compound, system, theory, remark, Fermi contact term of the ¹¹⁹Sn hyperfine interaction [MHz], anisotropic ¹¹⁹Sn hyperfine coupling constant b (A∥ = a + 2b) [MHz]
rutile SnO2, "point defect N_O, charge 0, spin 1/2, about C2v symmetry, nucleus: Sn with 5 O at 2.03 to 2.07 Å and 1 N at 2.10 Å, 2.1 Å from the atom with the most spin", DD-PBE0 on HSE06 geometries, the isotropic part lacks core polarization, 309, 9.15